Crystal, Symmetry, Theory, Calculated bandgap energy [eV], measured
La2Ni2I, I4/mmm, r2SCAN meta-GGA, 0.0, -
Sr3SbBr3, I4132, HSEsol, 2.1, -
CaAuN, P42/mmc, r2SCAN meta-GGA, 0.0, -
calcium zinc oxysulfide, P63mc, r2SCAN+rVV10, 3.4, band gap 3.7 eV (hexagonal)
RbTlPbO2, C2/m, r2SCAN+rVV10, 1.3, -
K2C3O4F6, C2/m, PBE0, 8.0, -
AgHfF6, C2/m, r2SCAN meta-GGA, 0.5, -
manganese gallium nitride, R-3m, GGA-PBE, 0.0, -
Ba2CdSb2, Ibam, HSE06 hybrid DFT, 0.7, -
Li3Fe5O12, R3, r2SCAN+U, 0.0, -
LiGaH4, P3121, r2SCAN meta-GGA, 5.5, -
VWC2, P3m1, r2SCAN meta-GGA, 0.0, -